DFT results

compound  space group  system  method  remark  result
Mg3FeB8  Cmmm  Zn substituting for Mg (site 2 of 2), 1 in 6  GGA-PBE  -  N(E) within ~0.4 eV of E_F 0.323 states/eV per atom; spin polarization near the Fermi level -5.45 %; M_tot per cell 3.3 Bohr magnetons; maximum local spin moment 1.744 Bohr magnetons
rhombohedral HfNbV4  R-3m, No. 166  -  r²SCAN  doubtful  N(E) within ~0.4 eV of E_F 1.459 states/eV per atom